compound; space group; case; functional; remark; result
InGa3N4; Pmm2; C substituting for N (next to 2 Ga and 2 In), 1 in 16; rMS-RPBEl; -; "net spin moment of the cell 1 μB; largest spin moment on one atom 0.273 μB"
KScSeTe(11-20) surface; R3m; 6.1 Å thin film; HSE06; -; "mean distance to the nearest neighbour 2.823 Å; distance between the film's outermost nuclei 5.065 Å; shortest distance between two atoms 2.536 Å"
SrZn2F6; P-31m; -; PBEsol; -; volume 14 Å³ per atom
Cd3STe2(11-20) surface; P3m1; 8.9 Å thin film; PET-OMAD-S (machine-learned potential); -; surface energy 0.2 J/m²
CdHgTe2; -; (001) thin film, thickness ≈ 12 Å, indices referred to the ordered cell; HSE06; -; calculated band gap 1.5 eV
La8Ir5Ni; I-4; neutral Ir vacancy (site 1 of 2), 28-atom cell, from the pure elements; r2SCAN+rVV10; doubtful: it includes the strain energy of another functional's geometry; formation energy 1.1 eV
Mo3Te4; R-3; phosphorus-on-tellurium substitution (P(Te)) (3-fold site), substituted fraction x = 1/16; HSE06; -; calculated gap between filled and empty levels 0.000 eV
In5Ga2P7; R3m; Sn substituting for Ga (site 1 of 2), 1 in 6; LDA; doubtful; "net spin moment of the cell 0.370 μB; largest spin moment on one atom 0.079 μB"